Simulation summary

- Cd₃Mg₃STe₅ (space group P3m1, No. 156), V_Cd⁰ defect (next to 4 Te), pure-element reservoirs, 48-atom supercell: PET-MAD-S 1.6 (machine-learned potential) energy of formation 2.32 eV
- (112̄0)-oriented BaLaTe₂ surface (space group R3̄m, No. 166), 11.6 Å thin film: rMS-RPBEl (remark: doubtful: it includes the strain energy of another functional's geometry) specific surface energy 0.50 J m⁻²
- (001)-oriented BiFO₂Pb surface (space group P2₁/m, No. 11), 14.4 Å thin film: HISS calculated lowest direct band-gap energy E_dir 3.934 eV
- Ba4RhO (space group P2/m), neutral Rh interstitial, 24-atom cell, from the pure elements: PET-OMAD-S (machine-learned potential) energy of formation 0.26 eV
- Mg₂Si (space group P6̄2m, No. 189), Siᵢ⁰ defect, supercell size: 54 atoms, chemical potential limit: Mg-rich: DFT-PBEsol energy of formation -0.39 eV
- lithium azide (LiN₃) (space group C2/m, No. 12), (010) slab, 11.5 Å thin film: PBEsol+D3(BJ) conduction band minimum below the vacuum level 1.90 eV
- MoIr3 (space group P63/mmc), (0001) surface, 4.4 Å film: optB88-vdW near-Fermi-level density of states (DOS, window half-width ≈ 0.2 eV) 1.109 states/eV per atom
- BaCu₃Pd₂ (space group P6/mmm, No. 191): DFT (r2SCAN) a 5.424 Å, length of lattice vector c 4.163 Å
- (010)-oriented Al₂NP surface (space group Cm, No. 8), 6.9 Å thin film: hybrid DFT (HSE06) conduction band minimum below the vacuum level 3.42 eV
- (001)-oriented BaO₄S surface (space group Pnma, No. 62), 10.7 Å thin film: DFT-PBEsol conduction band minimum below the vacuum level 1.27 eV
- AgO₇S₂Ta (space group Cmcm, No. 63): rev-vdW-DF2 cell volume per atom 13.8 Å³/atom
- Al₂As₃B (space group Imm2, No. 44): HSE12 calculated lowest direct band-gap energy E_dir 2.030 eV
- AlNTi (space group I4̄m2, No. 119), Cr_Ti defect, 1 in every 10 substituted: HISS (remark: doubtful: the cell isn't fully relaxed) near-Fermi-level density of states (DOS, window half-width ≈ 0.4 eV) 0.084 states/eV per atom, near-E_F spin polarization -42.80 %, net spin magnetization integrated over the cell 1.976 Bohr magnetons, maximum local spin moment 2.981 Bohr magnetons
- S₂Se₈Sn₄Zr (space group P3m1, No. 156), V_Se⁰ defect (site 1 of 8), 45 atoms per supercell: rVV10 calculated maximum gap around the Fermi energy 0.314 eV, calculated electronic gap between occupied and empty levels 0.314 eV
- MgRh₂Si (space group Fm3̄m, No. 225): PBEsol+DMFT largest persistent d-electron local moment in the paramagnet 0.023 Bohr magnetons, largest instantaneous d-shell moment m_inst 1.091 Bohr magnetons, mass enhancement m*/m 1.078
- In3GaNAs3 (space group Cm), (010) surface, 6.0 Å film: hybrid DFT (HSE06) calculated energy gap 1.20 eV
- Hf₂S₃Se₃Ta, vanadium-for-Ta substitution in a sheet, doped with 14.3% vanadium: DFT-PBEsol near-Fermi-level density of states (DOS, window half-width ≈ 0.4 eV) 0.371 states/eV per atom, near-E_F spin polarization 8.70 %, net spin magnetization integrated over the cell 2.05 Bohr magnetons, maximum local spin moment 1.630 Bohr magnetons
- Fe₃Ni₂Pt (space group Cmmm, No. 65): EAM (force field) cell volume per atom 11.5 Å³/atom
- AlAs₂Ga₃N₂ (space group Cm, No. 8): PET-OMAD-S (machine-learned potential) cell volume per atom 16.4 Å³/atom
- (001)-oriented Na₄O₅U surface (space group I4/m, No. 87), 6.9 Å thin film: HISS+SOC calculated energy gap 4.07 eV
- Ag₂BS₄Sb (space group Pmn2₁, No. 31): PBE0-1/3 calculated maximum gap around the Fermi energy 3.045 eV, calculated electronic gap between occupied and empty levels 3.045 eV
- CdO₆SnW (space group P4₂nm, No. 102), V_O⁰ defect (3-fold site), pure-element reservoirs, 36-atom supercell: DFT-PBEsol energy of formation 3.13 eV
- (112̄0)-oriented Mg₄Se₅Zn surface (space group R3m, No. 160), 4.1 Å thin film: N12-SX calculated energy gap 3.82 eV
- TiIrP (space group Pnma), neutral Ti-on-Ir antisite, 24-atom cell, from the pure elements: SevenNet-0 (machine-learned potential) energy of formation -0.50 eV
- Ba₂MnO₄ (space group I4/mmm, No. 139), Rb_Ba defect, 1 in every 10 substituted: HSE12s (remark: not the ground state) near-Fermi-level density of states (DOS, window half-width ≈ 0.4 eV) 0.106 states/eV per atom, near-E_F spin polarization -79.56 %, net spin magnetization integrated over the cell 16 Bohr magnetons, maximum local spin moment 2.818 Bohr magnetons
- K2NaCrF6 (space group Fm-3m), (110) surface, 11.7 Å film: HISS calculated energy gap 6.51 eV
- RhV₇ (space group Im3̄m, No. 229), Cu_Rh defect, 1 in every 4 substituted: DFT-PBEsol near-Fermi-level density of states (DOS, window half-width ≈ 0.4 eV) 1.257 states/eV per atom
- (112̄0)-oriented AgGaTe₂ surface (space group R3m, No. 160), 8.9 Å thin film: DFT (r2SCAN) avg. NN distance r_NN 2.613 Å, distance between the top and bottom atomic planes of the slab 8.096 Å, minimum interatomic distance 2.509 Å
- (110)-oriented Co₄GaSc₅ surface (space group P4/mmm, No. 123), 8.8 Å thin film: DFT-PBEsol near-Fermi-level density of states (DOS, window half-width ≈ 0.2 eV) 0.844 states/eV per atom, maximum local spin moment 0.000 Bohr magnetons
- (001)-oriented Cl₄Cu₂KLi surface (space group I222, No. 23), 12.0 Å thin film: HISS conduction band minimum below the vacuum level 2.27 eV
- Ag2GaS3 (space group Cc), (010) surface, 17.9 Å film: DFT (LDA) (remark: doubtful: it includes the strain energy of another functional's geometry) specific surface energy 0.59 J m⁻²
- Au₂Cu₈Si, film, in (100) orientation,, roughly 13 angstroms thick, using the ordered phase's crystallographic axes, outermost gold atoms replaced by platinum: DFT (r2SCAN) (remark: doubtful) near-Fermi-level density of states (DOS, window half-width ≈ 0.2 eV) 0.281 states/eV per atom